Computed values

Σ13 (320)[001] symmetric tilt grain boundary in fluorite NiSi2 by r2SCAN → shortest Ni-Ni distance 2.43 Å, shortest Ni-Si distance 2.22 Å, shortest Si-Si distance 2.36 Å
the (110) twin boundary in MnP-type NiSi by r2SCAN → shortest Ni-Ni distance 2.60 Å, shortest Ni-Si distance 2.25 Å, shortest Si-Si distance 2.50 Å